Simulation summary

We ran r2SCAN+rVV10 on Zn2AlTe4 in P-42m and found that its ω_p is 2.73 eV, its rms electron group velocity at E_F is 3.31 ×10⁵ m/s, its ρλ is 24.6 ×10⁻¹⁶ Ω m², its lowest plasma frequency ω_p is 2.51 eV, its max. plasma freq. is 3.11 eV and its ρλ product along the best axis is 18.7 ×10⁻¹⁶ Ω m². We ran DFT-r2SCAN on Gd-155 Moessbauer spectrometry of GdCrIrO6 in P-31c and found that its δ(Gd) relative to the SmPd3 source is 0.53 mm/s, its e²qQ for Gd is -2.30 mm/s, its electric field gradient V_zz at Gd is -5.24 ×10²¹ V/m² and its η_Q(Gd) is 0.00. We ran DFT-r2SCAN on EuPaP2 in R-3m and found that its average Bader volume of Eu is 19.6 Å³, its average Bader volume of Pa is 21.0 Å³ and its average Bader volume of P is 27.9 Å³. We ran DFT-r2SCAN on Ca4YAu5 in P4/mmm and found that its DOS(E_F) (with SOC) is 0.60 per eV per atom. When RhF4 in Fdd2 is calculated with DFT-r2SCAN, the hole effective density of states (Nv) at 300 K is 5.3e+20 per cm³, the ΔE to next VB (same spin) is 0.00 eV and the separation of the valence-band edges of the two spin channels is 0.32 eV. When Ta5VC6 in C2/m is calculated with DFT-r2SCAN, the electric field gradient V_zz at V is 0.86 ×10²¹ V/m², the η_Q(V) is 0.64, the magnitude of e²qQ/h at the V site is 1.08 MHz and the highest zero-field quadrupole resonance frequency of the V nuclei is 0.221 MHz. We ran DFT-r2SCAN on Ba2Zn2Ge in C2/m and found that its E_f is -0.40 eV atom⁻¹. We ran r2SCAN+rVV10 on Ra2Cu2NpSe5 in C2/m and found that its electric field gradient V_zz at Ra is -12.8 ×10²¹ V/m², its η_Q(Ra) is 0.47, its electric field gradient V_zz at Cu is 1.60 ×10²¹ V/m², its η_Q(Cu) is 0.34, its magnitude of e²qQ/h at the Cu site is 8.49 MHz and its highest zero-field quadrupole resonance frequency of the Cu nuclei is 4.32 MHz. When LuIrGe in Pnma is calculated with DFT-r2SCAN, the mean atoms-in-molecules (AIM) charge on Lu is 1.68 e, the mean atoms-in-molecules (AIM) charge on Ir is -1.47 e and the mean atoms-in-molecules (AIM) charge on Ge is -0.21 e. We ran r2SCAN+U+rVV10 on RbCuBr3 in I4/mmm and found that its ε″ (interband, 0.5 eV) is 22, its ε″ (interband, 0.75 eV) is 24, its ε″ (interband, 1 eV) is 9.1, its ε″ (interband, 1.25 eV) is 5.3, its ε″ (interband, 1.5 eV) is 4.4 and its ε″ (interband, 2 eV) is 2.6. When Mg2UO2(PO4)2 in C2/m is calculated with DFT-r2SCAN, the electron density-of-states effective mass is 39 m_e, the conduction-band effective DOS at 300 K is 6.2e+21 per cm³, the energy of the next conduction band above the lowest one is 0.26 eV, the valence-band hole effective mass is 3.9 m_e, the density-of-states mass m_d* for holes is 8.1 m_e and the hole effective density of states (Nv) at 300 K is 5.8e+20 per cm³. We ran DFT-r2SCAN on Sc8Sb3PTe4 in R-3m and found that its ω_p is 3.09 eV, its rms electron group velocity at E_F is 3.96 ×10⁵ m/s, its ρλ is 21.9 ×10⁻¹⁶ Ω m², its lowest plasma frequency ω_p is 2.79 eV, its max. plasma freq. is 3.23 eV and its ρλ product along the best axis is 19.9 ×10⁻¹⁶ Ω m². We ran DFT-r2SCAN on MgPtIn2 in Cmcm and found that its maximum ρλ over the transport axes is 19.1 ×10⁻¹⁶ Ω m². We ran r2SCAN+U+rVV10 on PbMnCl6 in C2/c and found that its total magnetic moment per atom is 0.38 μ_B/atom. When La5Rh2Ga in I4/mcm is calculated with DFT-r2SCAN, the density of states at the Fermi energy is 0.94 per eV per atom. We ran DFT-r2SCAN on YbGa2Al2 in I4/mmm and found that its ε″ (interband, 3 eV) is 20 and its ε″ (interband, 5 eV) is 5.8.